Computed values

r2SCAN meta-GGA run on Rb2SeF4Br2 (I4/mmm), Ba-for-Rb substitution (BaRb), substitution level 1/8 finished: unit-cell parameter a = 7.134 Å, c lattice constant = 8.964 Å, ⟨d⟩ from the doped site to its 4 NNs = 2.610 Å, relative change in volume per atom = -2.384 %
DFT (PBEsol) run on Zr3FeN (Cmcm), Ga substituting for Fe, 1 in 6 finished: unit-cell parameter a = 3.263 Å, lattice parameter b = 11.14 Å, c lattice constant = 8.679 Å, ⟨d⟩ from the doped site to its 6 NNs = 2.737 Å, relative change in volume per atom = 1.232 %
r2SCAN meta-GGA run on B2 TiCo (Pm-3m), Au-for-Ti substitution (AuTi), substitution level 1/16 finished: unit-cell parameter a = 2.986 Å, ⟨d⟩ from the doped site to its 8 NNs = 2.698 Å, relative change in volume per atom = -0.185 %
r2SCAN meta-GGA run on RuCoPbO6 (P312) finished: unit-cell parameter a = 5.038 Å, c lattice constant = 4.911 Å
r2SCAN meta-GGA run on beta-Ge3N4 (P63/m), Li-for-Ge substitution (LiGe), substitution level 1/18 finished: unit-cell parameter a = 8.067 Å, c lattice constant = 3.084 Å, ⟨d⟩ from the doped site to its 4 NNs = 1.911 Å, relative change in volume per atom = 1.014 %
r2SCAN meta-GGA run on Ba4Sn3O10 (I4/mmm), Pb-for-Sn substitution (PbSn) (site 2 of 2), substitution level 1/6 finished: unit-cell parameter a = 4.171 Å, c lattice constant = 29.90 Å, ⟨d⟩ from the doped site to its 6 NNs = 2.143 Å, relative change in volume per atom = 1.604 %
DFT (PBEsol) run on Mg2Pt3Pd2 (C2/m) finished: unit-cell parameter a = 8.596 Å, lattice parameter b = 3.986 Å, c lattice constant = 6.266 Å
r2SCAN meta-GGA run on Ta3B4 (Immm), Bi-for-Ta substitution (BiTa) (7-fold site), substitution level 1/15 finished: unit-cell parameter a = 3.126 Å, lattice parameter b = 3.340 Å, c lattice constant = 14.19 Å, ⟨d⟩ from the doped site to its 7 NNs = 2.593 Å, relative change in volume per atom = 2.758 %
r2SCAN meta-GGA run on Mg3Y3Au2Cu (P-62m) finished: unit-cell parameter a = 7.598 Å, c lattice constant = 3.997 Å, ρ_calc = 6.624 g/cm^3, average nearest-neighbor distance = 2.871 Å, smallest interatomic separation = 2.701 Å
r2SCAN+D3(BJ) run on In5Ga3Te2Se6 (P1) finished: unit-cell parameter a = 4.005 Å, lattice parameter b = 8.753 Å, c lattice constant = 13.82 Å
r2SCAN meta-GGA run on YPd3AuB (P6/mmm), Ca-for-Y substitution (CaY) (18-fold site), substitution level 1/6 finished: unit-cell parameter a = 5.461 Å, c lattice constant = 7.580 Å, ⟨d⟩ from the doped site to its 18 NNs = 3.126 Å, relative change in volume per atom = 0.041 %
r2SCAN meta-GGA run on ZrIn2Ga (P4/mmm), Ta-for-Zr substitution (TaZr), substitution level 1/8 finished: unit-cell parameter a = 4.162 Å, c lattice constant = 4.738 Å, ⟨d⟩ from the doped site to its 12 NNs = 3.044 Å, relative change in volume per atom = -0.857 %